Crystal & Symmetry & Functional & Result \\
\hline
orthorhombic Y₃Cu₆Sn₅ & No. 71 & r2SCAN & elastic constant (C44) 60.9 GPa; elastic constant (C55) 62.9 GPa; elastic constant (C66) 51.3 GPa \\
orthorhombic K₂Cr₃As₃ & No. 38 & r2SCAN & elastic constant (C44) 20.0 GPa; elastic constant (C55) 12.8 GPa; elastic constant (C66) 14.5 GPa \\
cotunnite-type PbBr2 & Pnma & r2SCAN+rVV10 & elastic constant (C44) 13.2 GPa; elastic constant (C55) 3.3 GPa; elastic constant (C66) 23.6 GPa \\
monoclinic YSnTe₃ & No. 12 & r2SCAN+rVV10 & elastic constant (C46) -4.3 GPa \\
Ba3WO6 & P1 & r2SCAN & elastic constant (C45) 1.2 GPa; elastic constant (C46) 0.7 GPa; elastic constant (C56) 1.0 GPa \\
monoclinic RbAgHfTe₃ & No. 11 & r2SCAN+rVV10 & elastic constant (C44) 21.9 GPa; elastic constant (C55) 14.7 GPa; elastic constant (C66) 21.6 GPa; elastic constant (C15) 1.1 GPa; elastic constant (C25) -0.1 GPa; elastic constant (C35) 12.4 GPa \\
BiVO4 & C2 & r2SCAN & elastic constant (C44) 16.4 GPa; elastic constant (C55) 57.7 GPa; elastic constant (C66) 13.9 GPa; elastic constant (C15) 18.0 GPa; elastic constant (C25) -16.4 GPa; elastic constant (C35) 19.0 GPa \\
Ta4NbMo & C2/m & r2SCAN & elastic constant (C46) -4.3 GPa \\
Ba3TmRu2O9 & P63/mmc & r2SCAN & elastic constant (C11) 225 GPa; elastic constant (C12) 81.4 GPa; elastic constant (C13) 90.6 GPa; elastic constant (C33) 243 GPa; elastic constant (C44) 50.1 GPa \\
orthorhombic CaAu₂Al & No. 62 & r2SCAN & elastic constant (C44) 29.1 GPa; elastic constant (C55) 35.3 GPa; elastic constant (C66) 34.1 GPa \\
triclinic BaPd(IO₃)₄ & No. 1 & r2SCAN & elastic constant (C45) 0.1 GPa; elastic constant (C46) 0.0 GPa; elastic constant (C56) 0.4 GPa \\
monoclinic HfZr₂Pd₄As₄ & No. 6 & r2SCAN & elastic constant (C44) 57.0 GPa; elastic constant (C55) 50.3 GPa; elastic constant (C66) 71.1 GPa; elastic constant (C15) 1.3 GPa; elastic constant (C25) 1.8 GPa; elastic constant (C35) 5.7 GPa \\
La2Ir4SnSi3 & P-4m2 & r2SCAN & elastic constant (C11) 240 GPa; elastic constant (C12) 130 GPa; elastic constant (C13) 130 GPa; elastic constant (C33) 256 GPa; elastic constant (C44) 75.5 GPa; elastic constant (C66) 74.1 GPa \\
monoclinic Na₃ScCl₆ & No. 14 & r2SCAN & elastic constant (C46) -0.8 GPa \\
Sc2Co2Ge & Immm & r2SCAN & elastic constant (C11) 217 GPa; elastic constant (C12) 93.5 GPa; elastic constant (C13) 79.8 GPa; elastic constant (C22) 251 GPa; elastic constant (C23) 60.2 GPa; elastic constant (C33) 156 GPa \\
orthorhombic MgAlCrS₄ & No. 74 & r2SCAN & elastic constant (C44) 57.0 GPa; elastic constant (C55) 54.4 GPa; elastic constant (C66) 34.4 GPa \\